We ran GGA-PBEsol on Zn substituting for Na in rock-salt NaF (space group Fm-3m) (1 in 16) and found that its net μ_spin per cell is 1 μB and its largest atomic spin magnetic moment is 0.388 μB.
When Co₂LiNaO₄ (space group C2/m, No. 12) is calculated with PET-OMat-S (machine-learned potential), the cell volume per atom is 9.0 Å3/atom.
When BaSrZr2O6 (space group I-42m) is calculated with rigid-ion Morse (force field), the C44 is 77.80 GPa.
When Te substituting for S (next to 1 Cd and 3 Zn) in CdZnS2 (space group P3m1) (1 in 18) is calculated with PET-OMAD-S (machine-learned potential), the energy of substitution is 0.75 eV.
When MgAl15P16 (space group I-43m) is calculated with GGA-PBEsol, the unit-cell parameter a is 10.98 Å.
We ran PBE+D3 on orthorhombic BaCl2 (space group Pnma) (remark: doubtful: it includes the strain energy of another functional's geometry) and found that its formation energy from the elements is -2.69 eV per atom. Experiment gives BaCl2 (Pnma) a formation enthalpy of -855 kJ/mol, or -2.954 eV/atom (298 K).
When Cd₂HgMg₂Te₆Zn (space group C2, No. 5) is calculated with GGA-PBE, the electron band mass is 0.09 m₀.
When the anti-rutile dititanium nitride (100) surface (film thickness 14.9 Å) is calculated with PET-OMat-S (machine-learned potential), the surface energy per unit area is 2.55 J/m².